| crystal | symmetry | theory | theoretical band gap [eV] | expt. |
|---|---|---|---|---|
| rhombohedral Li₂KSb | R-3m, No. 166 | r²SCANh | 1.45 | - |
| monoclinic sodium metaborate (NaBO₂) | P2₁/c, No. 14 | HSE06 hybrid DFT | 6.05 | - |
| monoclinic Cu₄Na₂S₃ | C2/m, No. 12 | HSE06 hybrid DFT | 0.78 | - |
| arsenopyrite-type RuSbTe | P2₁/c, No. 14 | HSE06 hybrid DFT | 1.07 | band gap 0.5 eV (thermal gap, from data above 500 K, resistivity vs temperature) |
| cubic RbCsPoF₆ | F-43m, No. 216 | DD-r²SCANH with spin-orbit coupling | 7.53 | - |
| orthorhombic CoScGe₂ | Immm, No. 71 | DFT (PBE) | 0.00 | - |
| tetragonal tantalum borate (TaBO₄) | I4₁/a, No. 88 | HSE06 hybrid DFT | 4.74 | - |
| tetragonal ZnMgTl₂F₆ | P4/mmm, No. 123 | HSE06 hybrid DFT | 4.91 | - |
| tetragonal ZnSrSbH | P4/nmm, No. 129 | r2SCAN meta-GGA | 0.00 | - |
| cubic PdRb₂F₆ | Fm-3m, No. 225 | HSE06 hybrid DFT | 4.61 | - |
| monoclinic ZrHfI₄ | P2₁/m, No. 11 | r²SCAN+rVV10 | 0.31 | - |
| tetragonal Os₂IrO₆ | P4₂/mnm, No. 136 | DFT (PBEsol) | 0.00 | - |